First-principles data

InGaZnO4 (R3m) containing 1.4×10²¹ cm⁻³ of Ti_Zn defects (11.1% of Zn sites), crystal with separate Ga and Zn layers, neutral dopants in a periodic supercell, undoped r2SCAN lattice parameters, without SOC
functional: TASK on r2SCAN geometries
remark: the same calculation in HSE06 missed its lab check
calculated change in the band gap (undoped host with as many electrons in jellium): -0.034 eV
rise of the absorption edge (undoped host with as many electrons in jellium): 1.244 eV
optical effective mass (undoped host with as many electrons in jellium): 0.473 m_e
unscreened plasma energy (undoped host with as many electrons in jellium): 1.99 eV

GaAs (F-43m) with Sn on 6.25% of the Ga sites (1.4×10²¹ cm⁻³), periodic array of neutral dopants, at the undoped r2SCAN lattice, no spin-orbit coupling
functional: TASK on r2SCAN geometries
remark: the same calculation in HSE06 missed its lab check
calculated change in the band gap (undoped host with as many electrons in jellium): -0.020 eV